Calculated properties

Q: What does GGA-PBEsol give for a substitutional phosphorus impurity at the nickel site in NiSi2 [#225] (remark: not checked against measurements; the real crystal may never be dilute in its defects)?
A: The formation energy relative to that of P's most stable site (extreme Ni-rich limit, where a native defect costs no energy) is 1.97 eV, the formation energy relative to that of P's most stable site (extreme Si-rich limit, where a native defect costs no energy) is 0.00 eV and the formation energy relative to that of P's most stable site (chemical potentials midway between their two extremes) is 0.91 eV.

Q: What does GGA-PBEsol give for a substitutional phosphorus impurity at the silicon site in TiSi2 [#63] (Si site, Wyckoff 4c, nearest neighbor Si, dNN = 2.38 Å) (remark: not checked against measurements)?
A: The formation energy relative to that of P's most stable site (extreme Ti-rich limit, where a native defect costs no energy) is 0.00 eV, the formation energy relative to that of P's most stable site (extreme Si-rich limit, where a native defect costs no energy) is 0.00 eV and the formation energy relative to that of P's most stable site (chemical potentials midway between their two extremes) is 0.00 eV.

Task: estimate the r²SCAN result for a phosphorus interstitial defect in RuAl [#221] (remark: not checked against measurements; a host atom left its site as it relaxed; may not be converged with the cell's size).
Answer: formation energy relative to that of P's most stable site (extreme Ru-rich limit, where a native defect costs no energy) 4.49 eV, formation energy relative to that of P's most stable site (extreme Al-rich limit, where a native defect costs no energy) 3.54 eV and formation energy relative to that of P's most stable site (chemical potentials midway between their two extremes) 4.01 eV

Task: estimate the GGA-PBEsol result for a phosphorus substitutional in Cu [#225] (remark: not checked against measurements).
Answer: formation energy relative to that of P's most stable site 0.00 eV

Task: estimate the GGA-PBEsol result for a substitutional phosphorus impurity at the platinum site in PtSi [#62] (remark: not checked against measurements; the crystal distorts easily, so it may depend on the cell).
Answer: formation energy relative to that of P's most stable site (extreme Pt-rich limit, where a native defect costs no energy) 1.69 eV, formation energy relative to that of P's most stable site (extreme Si-rich limit, where a native defect costs no energy) 0.00 eV and formation energy relative to that of P's most stable site (chemical potentials midway between their two extremes) 0.73 eV

Q: What does RPBE give for P on Si's site in VSi2 [P6222] (remark: not checked against measurements)?
A: The formation energy relative to that of P's most stable site (extreme V-rich limit, where a native defect costs no energy) is 0.00 eV, the formation energy relative to that of P's most stable site (extreme Si-rich limit, where a native defect costs no energy) is 0.00 eV and the formation energy relative to that of P's most stable site (chemical potentials midway between their two extremes) is 0.00 eV.

Task: estimate the GGA-PBEsol result for a phosphorus interstitial defect in Ir [#225] (remark: not checked against measurements).
Answer: formation energy relative to that of P's most stable site 2.27 eV

Task: estimate the r²SCAN result for a substitutional phosphorus impurity at the silicon site in NbSi2 [#180] (remark: not checked against measurements).
Answer: formation energy relative to that of P's most stable site (extreme Nb-rich limit, where a native defect costs no energy) 0.00 eV, formation energy relative to that of P's most stable site (extreme Si-rich limit, where a native defect costs no energy) 0.00 eV and formation energy relative to that of P's most stable site (chemical potentials midway between their two extremes) 0.00 eV

Task: estimate the r²SCAN result for a substitutional phosphorus impurity at the silicon site in RhSi [#62] (remark: not checked against measurements).
Answer: formation energy relative to that of P's most stable site (extreme Rh-rich limit, where a native defect costs no energy) 0.00 eV, formation energy relative to that of P's most stable site (extreme Si-rich limit, where a native defect costs no energy) 0.00 eV and formation energy relative to that of P's most stable site (chemical potentials midway between their two extremes) 0.00 eV

Q: What does RPBE give for a substitutional phosphorus impurity at the aluminum site in Al3Sc [#221] (remark: not checked against measurements)?
A: The formation energy relative to that of P's most stable site (extreme Al-rich limit, where a native defect costs no energy) is 0.05 eV, the formation energy relative to that of P's most stable site (extreme Sc-rich limit, where a native defect costs no energy) is 0.00 eV and the formation energy relative to that of P's most stable site (chemical potentials midway between their two extremes) is 0.00 eV.

Q: What does r²SCAN give for a substitutional phosphorus impurity at the nickel site in NiAl [#221] (remark: not checked against measurements)?
A: The formation energy relative to that of P's most stable site (extreme Ni-rich limit, where a native defect costs no energy) is 2.36 eV, the formation energy relative to that of P's most stable site (extreme Al-rich limit, where a native defect costs no energy) is 0.31 eV and the formation energy relative to that of P's most stable site (chemical potentials midway between their two extremes) is 1.34 eV.

Q: What does RPBE give for a substitutional phosphorus impurity at the nickel site in Ni2Si [#62] (Wyckoff 4c site of Ni, shortest interatomic distance 2.32 Å (to Si)) (remark: not checked against measurements)?
A: The formation energy relative to that of P's most stable site (extreme Ni-rich limit, where a native defect costs no energy) is 3.31 eV, the formation energy relative to that of P's most stable site (extreme Si-rich limit, where a native defect costs no energy) is 0.24 eV and the formation energy relative to that of P's most stable site (chemical potentials midway between their two extremes) is 1.77 eV.

Task: estimate the r²SCAN result for interstitial P in Ag [Fm-3m] (remark: not checked against measurements).
Answer: formation energy relative to that of P's most stable site 1.25 eV

Task: estimate the RPBE result for a substitutional phosphorus impurity at the molybdenum site in Mo3Si [#223] (remark: not checked against measurements).
Answer: formation energy relative to that of P's most stable site (extreme Mo-rich limit, where a native defect costs no energy) 2.84 eV, formation energy relative to that of P's most stable site (extreme Si-rich limit, where a native defect costs no energy) 0.00 eV and formation energy relative to that of P's most stable site (chemical potentials midway between their two extremes) 1.11 eV